| Formula | Symmetry | Theory | Result |
|---|---|---|---|
| monoclinic Ti6Ni5Rh intermetallic | C2/m, #12 | r²SCAN | electric field gradient Vzz at Rh 6.12 ×10²¹ V/m²; Rh-site field-gradient asymmetry parameter 0.82 |
| orthorhombic rubidium lead oxide (Rb2PbO3) | Cmc21, #36 | r²SCAN | electric field gradient Vzz at Rb -2.30 ×10²¹ V/m²; Rb-site field-gradient asymmetry parameter 0.61; magnitude of the Rb quadrupole coupling constant 7.43 MHz; highest-frequency Rb NQR line 3.93 MHz; electric field gradient Vzz at Pb -18.3 ×10²¹ V/m²; Pb-site field-gradient asymmetry parameter 0.48 |
| monoclinic silver copper gallium fluoride (Ag2CuGaF6) | P21/c, #14 | r²SCAN | electric field gradient Vzz at Ag -2.76 ×10²¹ V/m²; Ag-site field-gradient asymmetry parameter 0.91; electric field gradient Vzz at Cu 1.61 ×10²¹ V/m²; Cu-site field-gradient asymmetry parameter 0.30; magnitude of the Cu quadrupole coupling constant 8.57 MHz; highest-frequency Cu NQR line 4.35 MHz |
| tetragonal copper gold antimonide (Cu2Au2Sb) | P4/mbm, #127 | r²SCAN | electric field gradient Vzz at Cu 2.40 ×10²¹ V/m²; Cu-site field-gradient asymmetry parameter 0.34; magnitude of the Cu quadrupole coupling constant 12.8 MHz; highest-frequency Cu NQR line 6.50 MHz; electric field gradient Vzz at Sb 12.2 ×10²¹ V/m²; Sb-site field-gradient asymmetry parameter 0.00 |
| Fe2VS3 | P21/m | r2SCAN+rVV10 | electric field gradient Vzz at V 1.35 ×10²¹ V/m²; V-site field-gradient asymmetry parameter 0.38; magnitude of the V quadrupole coupling constant 1.70 MHz; highest-frequency V NQR line 0.359 MHz |
| orthorhombic ZrPd5Pt6 intermetallic | Immm, #71 | r²SCAN | electric field gradient Vzz at Zr -2.25 ×10²¹ V/m²; Zr-site field-gradient asymmetry parameter 0.63; magnitude of the Zr quadrupole coupling constant 9.60 MHz; highest-frequency Zr NQR line 2.70 MHz |
| tetragonal YPd2Sn2 intermetallic | I4/mmm, #139 | r²SCAN | electric field gradient Vzz at Y -0.23 ×10²¹ V/m²; Y-site field-gradient asymmetry parameter 0.00; electric field gradient Vzz at Pd 1.19 ×10²¹ V/m²; Pd-site field-gradient asymmetry parameter 0.00; magnitude of the Pd quadrupole coupling constant 19.1 MHz; highest-frequency Pd NQR line 5.72 MHz |
| hexagonal nickel zinc germanide (Ni6ZnGe) | P-6m2, #187 | r²SCAN | electric field gradient Vzz at Zn -0.40 ×10²¹ V/m²; Zn-site field-gradient asymmetry parameter 0.34; magnitude of the Zn quadrupole coupling constant 1.19 MHz; highest-frequency Zn NQR line 0.351 MHz; electric field gradient Vzz at Ge -1.65 ×10²¹ V/m²; Ge-site field-gradient asymmetry parameter 0.42 |
| tetragonal BaCu2Sn2 intermetallic | P4/nmm, #129 | r²SCAN | electric field gradient Vzz at Ba 3.15 ×10²¹ V/m²; Ba-site field-gradient asymmetry parameter 0.00; magnitude of the Ba quadrupole coupling constant 18.0 MHz; highest-frequency Ba NQR line 8.99 MHz |
| tetragonal Nb4WIr5 intermetallic | P4/mmm, #123 | r²SCAN | electric field gradient Vzz at W 7.29 ×10²¹ V/m²; W-site field-gradient asymmetry parameter 0.00 |
| tetragonal Mg5Zn2In intermetallic | I4/mcm, #140 | r²SCAN | electric field gradient Vzz at Zn -2.40 ×10²¹ V/m²; Zn-site field-gradient asymmetry parameter 0.46; magnitude of the Zn quadrupole coupling constant 7.09 MHz; highest-frequency Zn NQR line 2.05 MHz; electric field gradient Vzz at In 7.75 ×10²¹ V/m²; In-site field-gradient asymmetry parameter 0.00 |
| hexagonal EuK3Si2O7 | P63/mmc, #194 | r²SCAN | electric field gradient Vzz at Si 2.50 ×10²¹ V/m²; Si-site field-gradient asymmetry parameter 0.00 |